Relaxed structures from a DFT study of a Ge dangling bond (backed by two Ge and one Si) near the interface of SiO2 on relaxed Si0.25Ge0.75(001)

They can include metastable forms and reference structures, such as a clean host or a free molecule. Learned potentials proposed many of the starting structures, and made any amorphous part.

A reaction's end (ClGe70H4O72Si66, net moment 1 μB), relaxed in HSE06:
213
Lattice="11.2212 0 0 0 11.2212 0 0.0683 0.5976 30.4881" pbc="T T T"
O 10.501 5.608 0.106
O 11.128 0.312 0.375
Ge 6.67 1.224 0.525
Ge 1.642 7.422 0.491
O 5.385 9.301 0.467
O 3.572 11.114 0.456
Si 4.784 4.842 0.738
Si 0.969 1.48 0.801
Si 6.678 6.382 0.75
Si 10.07 10.374 0.84
Si 9.615 4.502 0.905
Si 5.884 8.378 1.728
Si 2.756 0.379 1.822
Ge 2.893 5.831 1.886
Ge 8.333 0.21 2.036
Ge 5.651 2.959 1.961
Ge 0.085 8.647 1.976
Ge 11.062 3.05 2.096
Ge 8.3 5.749 2.352
Ge 4.156 1.605 3.344
Ge 1.455 4.413 3.342
Ge 4.293 7.279 3.291
Ge 7.044 9.827 3.331
Ge 1.575 10.033 3.322
Ge 9.853 7.276 3.438
Ge 9.715 1.611 3.513
Ge 6.997 4.198 3.616
Ge 0.033 0.146 4.748
Ge 5.583 0.091 4.69
Si 2.816 3.012 4.771
Ge 0.025 5.788 4.785
Ge 5.556 5.761 4.803
Si 2.911 8.634 4.752
Si 8.472 8.618 4.837
Si 8.437 2.944 4.995
Ge 1.427 1.601 6.145
Ge 1.471 7.229 6.127
Ge 6.994 1.489 6.192
Si 4.168 4.369 6.18
Si 9.855 4.386 6.209
Ge 7.055 7.176 6.154
Si 4.226 9.982 6.162
Si 9.853 9.988 6.173
Ge 5.627 8.602 7.546
Ge 2.842 0.164 7.55
Ge 0.021 2.989 7.578
Ge 5.586 2.966 7.552
Ge 2.815 5.777 7.569
Ge 8.455 5.769 7.583
Ge 0.025 8.602 7.56
Ge 8.46 11.347 7.584
Ge 4.203 1.585 9.014
Ge 9.835 1.578 8.998
Ge 7.047 4.335 8.987
Ge 1.435 4.364 9.01
Ge 4.219 7.201 8.979
Ge 9.83 7.202 9.007
Ge 1.452 9.976 9.002
Ge 7.051 9.956 9.004
Si 2.843 3 10.402
Si 8.465 2.972 10.385
Ge 11.212 5.745 10.406
Ge 5.607 5.756 10.376
Si 2.854 8.589 10.393
Si 8.432 8.59 10.396
Ge 0.023 11.378 10.415
Ge 5.636 11.381 10.405
Si 9.806 9.963 11.739
Ge 1.462 1.612 11.798
Ge 7.081 1.602 11.79
Si 9.817 4.329 11.776
Si 4.212 4.37 11.767
Ge 1.451 7.159 11.758
Ge 7.027 7.182 11.769
Si 4.236 9.964 11.755
Ge 8.42 5.722 13.14
Ge 11.18 8.547 13.086
Ge 11.24 3.011 13.213
Ge 5.655 3.057 13.158
Ge 2.827 5.718 13.203
Ge 5.584 8.574 13.187
Ge 2.908 11.387 13.15
Ge 8.485 11.367 13.18
Ge 1.393 9.958 14.416
Ge 9.834 7.088 14.545
Ge 4.34 1.608 14.576
Ge 9.842 1.601 14.63
Ge 4.139 7.189 14.637
Ge 7.086 9.921 14.573
Ge 1.448 4.344 14.723
Ge 6.999 4.459 14.681
Si 8.51 8.526 15.921
Si 2.66 8.597 15.917
Ge 0.089 11.351 15.944
Si 2.886 2.875 16.037
Si 8.431 3.018 15.982
Ge 5.759 11.369 15.99
Ge 11.238 5.818 16.125
Ge 5.571 5.92 16.139
Ge 3.771 10.375 17.024
Si 2.047 0.867 17.117
Si 10.315 9.511 17.088
Si 0.83 7.833 17.249
Si 7.22 1.55 17.334
Si 4.272 4.294 17.373
Si 7.074 7.382 17.424
Ge 9.916 4.199 17.479
H 10.937 3.153 17.953
O 8.416 0.899 18.283
O 7.77 6.27 18.372
Si 5.553 2.667 18.53
O 3.316 5.073 18.5
O 6.508 8.536 18.46
H 3.975 10.017 18.494
O 9.891 9.936 18.624
O 1.865 0.825 18.775
O 4.367 1.609 18.948
O 1.015 7.703 18.897
Si 8.896 5.49 19.222
Si 9.018 11.076 19.362
Si 2.942 1.593 19.709
O 0.915 5.222 19.652
Si 2.404 4.63 19.763
O 9.957 6.588 19.786
O 2.302 3.05 19.864
O 6.211 3.174 19.919
Si 0.335 6.7 19.97
Si 6.671 9.151 19.95
O 7.727 10.366 20.036
O 9.995 0.602 20.438
O 8.157 4.81 20.501
O 5.229 9.688 20.484
Si 6.715 4.254 20.985
O 7.158 8.002 21.001
O 5.598 5.419 21.058
O 3.216 0.996 21.168
O 3.004 5.137 21.16
O 3.999 7.515 21.283
O 0.68 7.156 21.476
Si 4.243 5.979 21.715
Si 4.447 8.998 21.733
Si 10.594 11.478 21.913
O 3.159 9.839 22.198
O 10.07 9.98 22.179
O 0.981 11.452 22.157
O 6.863 3.485 22.382
Si 2.587 11.351 22.364
Si 6.951 7.994 22.609
O 5.565 8.802 22.915
O 9.961 1.284 22.975
Si 0.528 6.92 23.062
O 6.898 6.486 23.169
O 4.228 5.828 23.323
O 11.044 5.51 23.396
O 8.171 8.675 23.363
Si 9.682 9.153 23.493
O 10.781 8.021 23.709
O 3.117 0.662 23.797
O 1.952 7.017 23.798
Si 6.61 3.035 23.905
O 5.246 2.198 24.065
O 7.779 2.003 24.316
Si 9.387 1.974 24.312
O 9.891 3.479 24.346
Si 3.22 6.316 24.492
Si 10.153 5.017 24.648
Si 7.184 5.919 24.662
O 6.599 4.407 24.787
O 8.784 5.852 24.83
O 9.666 10.05 24.802
Si 4.107 1.383 24.864
O 2.796 5.03 25.354
O 3.948 7.395 25.442
O 9.916 1.221 25.643
O 3.227 2.464 25.667
O 6.531 6.972 25.719
O 10.967 5.166 26.026
Si 10.274 10.911 25.977
O 4.746 11.576 25.954
O 0.652 10.718 26.112
Si 3.226 3.889 26.401
Si 5.203 7.597 26.442
O 5.248 9.165 26.862
O 4.647 4.22 27.083
Si 4.522 10.58 27.225
O 2.919 10.408 27.389
O 9.599 10.393 27.367
Si 1.445 11.011 27.499
O 2.185 3.832 27.607
Si 10.719 5.068 27.608
H 8.194 0.733 27.779
O 1.332 1.369 27.765
Cl 7.601 1.873 27.778
O 5.006 6.735 27.797
O 9.216 5.564 27.969
O 10.945 3.542 28.141
Si 5.221 5.188 28.235
O 0.561 6.079 28.305
Si 1.178 2.85 28.367
O 6.778 4.775 28.364
Si 10.313 9.777 28.695
O 0.648 10.244 28.681
O 5.033 11.149 28.669
O 10.345 8.177 28.821
Si 8.059 5.426 29.087
Si 0.145 7.091 29.501
O 4.5 5.002 29.668
O 7.534 6.828 29.76
O 1.562 2.802 29.926
O 9.496 10.392 29.937
O 8.647 4.463 30.271
Si 5.1 11.343 30.302
H 2.715 9.035 30.436

A reaction's end (ClGe70H4O72Si66, net moment 1 μB), relaxed in HSE06:
213
Lattice="11.2212 0 0 0 11.2212 0 0.0683 0.5976 30.4881" pbc="T T T"
O 10.58 5.583 0.126
O 11.136 0.297 0.383
Ge 6.668 1.07 0.529
Ge 1.684 7.415 0.494
O 5.315 9.253 0.494
O 3.537 11.096 0.458
Si 4.816 4.851 0.719
Si 0.963 1.477 0.805
Si 6.705 6.403 0.758
Si 10.099 10.342 0.844
Si 9.633 4.527 0.915
Si 2.749 0.377 1.834
Si 5.87 8.359 1.752
Ge 5.71 2.952 1.889
Ge 2.919 5.814 1.888
Ge 0.125 8.633 1.982
Ge 8.366 0.152 2.067
Ge 11.053 3.041 2.098
Ge 8.328 5.775 2.362
Ge 4.206 1.603 3.305
Ge 1.468 4.395 3.333
Ge 4.3 7.256 3.312
Ge 1.592 10.025 3.336
Ge 7.047 9.801 3.35
Ge 9.726 1.597 3.523
Ge 9.886 7.282 3.451
Ge 7.029 4.187 3.589
Si 2.854 3.001 4.747
Ge 5.596 11.305 4.694
Ge 0.047 0.134 4.756
Ge 5.58 5.735 4.798
Ge 0.048 5.775 4.787
Si 2.926 8.624 4.764
Si 8.489 8.608 4.85
Si 8.449 2.935 4.994
Ge 1.458 1.592 6.131
Ge 1.484 7.22 6.134
Ge 7.005 1.484 6.194
Si 4.185 4.356 6.177
Si 9.872 4.376 6.207
Ge 7.074 7.156 6.154
Si 4.242 9.974 6.167
Si 9.864 9.984 6.183
Ge 5.645 8.589 7.544
Ge 2.856 0.154 7.553
Ge 0.046 2.979 7.568
Ge 5.597 2.956 7.557
Ge 2.832 5.768 7.568
Ge 8.472 5.756 7.586
Ge 0.035 8.592 7.566
Ge 8.471 11.345 7.59
Ge 4.213 1.576 9.018
Ge 9.854 1.575 8.995
Ge 7.059 4.327 8.989
Ge 1.448 4.357 9.009
Ge 4.233 7.194 8.979
Ge 9.839 7.194 9.011
Ge 7.062 9.948 9.004
Ge 1.462 9.97 9.004
Si 2.852 2.993 10.404
Si 8.479 2.967 10.384
Ge 5.619 5.749 10.378
Ge 11.223 5.737 10.406
Si 2.865 8.582 10.393
Si 8.442 8.584 10.399
Ge 0.033 11.372 10.417
Ge 5.646 11.372 10.406
Si 9.814 9.958 11.74
Ge 1.469 1.608 11.801
Ge 7.092 1.595 11.788
Si 9.825 4.326 11.778
Si 4.219 4.366 11.768
Ge 1.459 7.154 11.758
Ge 7.035 7.178 11.772
Si 4.244 9.958 11.756
Ge 8.428 5.72 13.144
Ge 11.187 8.541 13.087
Ge 11.245 3.007 13.216
Ge 5.664 3.051 13.156
Ge 2.832 5.713 13.203
Ge 5.59 8.569 13.189
Ge 2.914 11.382 13.152
Ge 8.492 11.362 13.181
Ge 1.397 9.955 14.418
Ge 4.346 1.604 14.575
Ge 9.844 1.599 14.633
Ge 9.839 7.088 14.551
Ge 4.139 7.188 14.636
Ge 7.091 9.919 14.575
Ge 1.45 4.343 14.725
Ge 7.003 4.456 14.681
Si 8.512 8.526 15.927
Si 2.661 8.595 15.92
Ge 0.092 11.348 15.944
Si 2.887 2.87 16.033
Si 8.432 3.016 15.985
Ge 5.762 11.367 15.992
Ge 11.241 5.817 16.132
Ge 5.569 5.916 16.134
Ge 3.774 10.373 17.024
Si 2.05 0.863 17.117
Si 10.314 9.516 17.099
Si 7.215 1.553 17.339
Si 0.83 7.836 17.256
Si 4.264 4.294 17.369
Si 7.066 7.382 17.42
Ge 9.913 4.199 17.483
H 10.932 3.153 17.961
O 8.41 0.909 18.295
O 7.757 6.266 18.365
Si 5.543 2.671 18.53
O 3.298 5.077 18.483
O 6.496 8.535 18.455
H 3.977 10.017 18.494
O 9.893 9.954 18.632
O 1.865 0.819 18.774
O 1.014 7.709 18.905
O 4.363 1.612 18.962
Si 8.887 5.495 19.219
Si 9.009 11.084 19.374
O 0.899 5.227 19.644
Si 2.931 1.597 19.712
Si 2.388 4.634 19.748
O 2.285 3.053 19.844
O 9.945 6.601 19.769
O 6.211 3.19 19.907
Si 6.657 9.152 19.946
Si 0.323 6.705 19.97
O 7.713 10.365 20.031
O 9.969 0.61 20.464
O 8.15 4.826 20.503
O 5.213 9.689 20.477
Si 6.705 4.269 20.979
O 5.584 5.43 21.049
O 7.141 8.003 20.996
O 2.992 5.138 21.143
O 3.193 1.013 21.178
O 3.977 7.521 21.279
O 0.652 7.151 21.48
Si 4.225 5.985 21.706
Si 4.428 9.005 21.727
Si 10.571 11.475 21.937
O 3.143 9.849 22.192
O 10.066 9.967 22.18
O 0.96 11.463 22.167
O 6.85 3.495 22.372
Si 2.566 11.36 22.37
Si 6.933 7.998 22.604
O 5.546 8.806 22.908
O 9.93 1.254 23.021
Si 0.494 6.91 23.066
O 6.883 6.49 23.163
O 4.202 5.825 23.312
O 11.011 5.498 23.393
O 8.15 8.682 23.359
Si 9.663 9.153 23.499
O 10.749 8.008 23.721
O 3.094 0.661 23.808
O 1.922 7.006 23.794
Si 6.576 3.047 23.891
O 5.214 2.205 24.036
O 7.739 2.02 24.322
Si 9.348 1.962 24.347
O 9.894 3.456 24.365
Si 3.2 6.321 24.484
Si 10.132 5.001 24.655
Si 7.158 5.92 24.657
O 6.548 4.418 24.772
O 8.755 5.825 24.834
O 9.642 10.062 24.795
Si 4.088 1.397 24.86
O 2.792 5.049 25.372
O 3.931 7.421 25.407
O 9.809 1.211 25.704
O 3.218 2.484 25.663
O 6.509 6.978 25.711
O 10.958 5.177 26.023
Si 10.208 10.902 26.008
O 4.745 11.608 25.959
O 0.6 10.762 26.108
Si 3.231 3.902 26.409
Si 5.177 7.616 26.417
H 8.276 3.235 26.797
O 5.229 9.183 26.832
O 4.66 4.232 27.08
Si 4.496 10.587 27.205
O 2.892 10.418 27.342
O 9.578 10.298 27.371
Si 1.417 11.023 27.484
O 2.203 3.836 27.626
Si 10.735 5.084 27.61
O 1.336 1.379 27.775
O 4.955 6.763 27.773
O 9.25 5.613 27.993
O 10.953 3.558 28.143
Si 5.222 5.226 28.215
O 6.791 4.883 28.338
O 0.604 6.074 28.299
Si 1.182 2.858 28.374
Si 10.311 9.746 28.699
O 0.64 10.246 28.672
O 4.989 11.124 28.672
O 10.38 8.148 28.844
Cl 7.711 1.918 29.079
Si 8.072 5.495 29.088
Si 0.195 7.076 29.506
O 4.513 5.027 29.653
O 7.559 6.902 29.768
O 1.558 2.806 29.937
O 9.516 10.332 29.968
O 8.632 4.543 30.292
Si 5.044 11.28 30.3
H 2.756 9.033 30.451

A reaction's end (ClGe70H3O72Si66), relaxed in HSE06:
212
Lattice="11.2212 0 0 0 11.2212 0 0.0683 0.5976 30.4881" pbc="T T T"
O 10.577 5.588 0.129
O 11.138 0.297 0.38
Ge 6.674 1.077 0.511
Ge 1.685 7.418 0.494
O 5.319 9.258 0.488
O 3.542 11.101 0.456
Si 4.818 4.851 0.713
Si 0.963 1.479 0.803
Si 6.706 6.402 0.75
Si 10.101 10.342 0.843
Si 9.632 4.527 0.914
Si 5.874 8.361 1.744
Si 2.751 0.381 1.831
Ge 5.714 2.953 1.883
Ge 2.921 5.815 1.883
Ge 0.127 8.636 1.982
Ge 8.367 0.158 2.059
Ge 11.054 3.044 2.096
Ge 8.326 5.777 2.358
Ge 4.208 1.606 3.301
Ge 1.47 4.397 3.33
Ge 4.303 7.257 3.307
Ge 7.049 9.805 3.343
Ge 1.595 10.029 3.334
Ge 9.886 7.283 3.448
Ge 9.727 1.599 3.52
Ge 7.029 4.189 3.586
Si 2.857 3.004 4.744
Ge 5.598 11.308 4.69
Ge 0.049 0.138 4.753
Ge 5.581 5.738 4.796
Ge 0.049 5.777 4.784
Si 2.929 8.626 4.76
Si 8.491 8.613 4.846
Si 8.45 2.938 4.991
Ge 1.46 1.596 6.128
Ge 1.485 7.223 6.13
Ge 7.007 1.487 6.191
Si 4.186 4.36 6.176
Si 9.874 4.378 6.205
Ge 7.075 7.161 6.15
Si 4.244 9.977 6.164
Si 9.866 9.988 6.18
Ge 2.858 0.158 7.55
Ge 5.647 8.593 7.542
Ge 0.047 2.982 7.566
Ge 5.599 2.96 7.554
Ge 2.833 5.772 7.566
Ge 8.473 5.761 7.583
Ge 0.037 8.596 7.563
Ge 8.473 11.349 7.587
Ge 4.214 1.58 9.016
Ge 9.855 1.579 8.994
Ge 7.06 4.332 8.986
Ge 1.449 4.361 9.007
Ge 4.234 7.198 8.977
Ge 9.841 7.199 9.008
Ge 1.464 9.974 9.002
Ge 7.063 9.952 9.003
Si 2.853 2.997 10.402
Si 8.481 2.972 10.383
Ge 11.224 5.741 10.404
Ge 5.62 5.754 10.376
Si 2.866 8.586 10.391
Si 8.443 8.588 10.397
Ge 0.034 11.377 10.415
Ge 5.647 11.377 10.405
Si 9.815 9.963 11.739
Ge 1.47 1.613 11.8
Ge 7.093 1.6 11.786
Si 9.826 4.331 11.777
Si 4.221 4.37 11.766
Ge 1.46 7.159 11.757
Ge 7.036 7.183 11.771
Si 4.245 9.963 11.755
Ge 8.429 5.725 13.144
Ge 11.187 8.546 13.086
Ge 11.246 3.013 13.215
Ge 5.665 3.056 13.155
Ge 2.833 5.718 13.201
Ge 5.591 8.575 13.189
Ge 2.915 11.386 13.151
Ge 8.492 11.367 13.18
Ge 1.397 9.96 14.417
Ge 4.347 1.609 14.574
Ge 9.845 1.604 14.632
Ge 9.839 7.094 14.552
Ge 4.14 7.193 14.636
Ge 7.092 9.924 14.576
Ge 1.451 4.348 14.724
Ge 7.003 4.461 14.68
Si 8.514 8.533 15.929
Si 2.661 8.6 15.92
Ge 0.092 11.353 15.943
Si 2.889 2.875 16.033
Si 8.433 3.021 15.985
Ge 5.764 11.373 15.993
Ge 11.242 5.823 16.131
Ge 5.57 5.922 16.135
Ge 3.774 10.379 17.023
Si 2.049 0.869 17.114
Si 10.315 9.524 17.103
Si 7.216 1.56 17.341
Si 0.83 7.842 17.257
Si 4.266 4.299 17.371
Si 7.066 7.387 17.42
Ge 9.914 4.204 17.482
H 10.934 3.159 17.961
O 8.409 0.917 18.299
O 7.756 6.269 18.365
Si 5.543 2.675 18.534
O 3.297 5.082 18.483
O 6.497 8.539 18.456
H 3.976 10.023 18.494
O 9.896 9.965 18.635
O 1.863 0.824 18.772
O 1.013 7.713 18.906
O 4.361 1.616 18.96
Si 8.886 5.498 19.219
Si 9.009 11.092 19.379
O 0.898 5.231 19.645
Si 2.93 1.601 19.711
Si 2.388 4.638 19.749
O 2.284 3.057 19.844
O 9.944 6.605 19.769
O 6.208 3.188 19.916
Si 6.657 9.156 19.947
Si 0.321 6.709 19.971
O 7.714 10.369 20.033
O 9.964 0.621 20.473
O 8.149 4.826 20.502
O 5.213 9.693 20.478
Si 6.706 4.27 20.984
O 7.14 8.007 20.997
O 2.992 5.142 21.144
O 5.585 5.431 21.053
O 3.191 1.015 21.175
O 3.978 7.524 21.279
O 0.649 7.156 21.481
Si 4.224 5.987 21.707
Si 4.427 9.008 21.727
Si 10.568 11.487 21.946
O 3.14 9.852 22.189
O 10.064 9.978 22.187
O 0.958 11.472 22.171
O 6.857 3.5 22.38
Si 2.564 11.363 22.369
Si 6.933 8.002 22.605
O 5.545 8.809 22.908
O 9.933 1.267 23.033
Si 0.492 6.915 23.066
O 6.884 6.494 23.164
O 4.201 5.829 23.314
O 11.006 5.503 23.391
O 8.149 8.685 23.359
Si 9.661 9.16 23.503
O 10.749 8.015 23.722
O 3.097 0.664 23.805
O 1.92 7.009 23.795
Si 6.578 3.055 23.899
O 5.215 2.214 24.039
O 7.739 2.03 24.341
Si 9.346 1.969 24.362
O 9.888 3.465 24.396
Si 3.197 6.324 24.485
Si 10.134 5.013 24.66
Si 7.16 5.927 24.66
O 6.554 4.425 24.781
O 8.757 5.837 24.839
O 9.635 10.07 24.798
Si 4.089 1.401 24.858
O 2.788 5.05 25.37
O 3.929 7.421 25.41
O 9.801 1.217 25.72
O 3.214 2.486 25.66
O 6.51 6.988 25.71
O 10.967 5.197 26.022
Si 10.203 10.906 26.014
O 4.744 11.611 25.956
O 0.594 10.767 26.108
Si 3.23 3.904 26.406
Si 5.177 7.619 26.418
O 5.228 9.185 26.831
O 4.66 4.234 27.072
Si 4.494 10.589 27.201
O 2.89 10.416 27.335
O 9.575 10.295 27.374
Si 1.417 11.023 27.482
O 2.206 3.837 27.626
Si 10.741 5.085 27.607
O 1.342 1.378 27.775
O 4.961 6.763 27.773
O 9.25 5.6 27.983
O 10.954 3.554 28.126
Si 5.228 5.223 28.208
O 6.796 4.874 28.325
O 0.607 6.07 28.308
Si 1.183 2.858 28.37
Si 10.312 9.743 28.699
O 0.64 10.244 28.67
O 4.985 11.127 28.667
O 10.382 8.145 28.84
Cl 7.708 1.928 29.056
Si 8.074 5.486 29.081
Si 0.195 7.076 29.51
O 4.52 5.023 29.648
O 7.559 6.893 29.76
O 1.552 2.811 29.934
O 9.519 10.327 29.97
O 8.636 4.539 30.288
Si 5.046 11.285 30.295
H 2.756 9.036 30.447
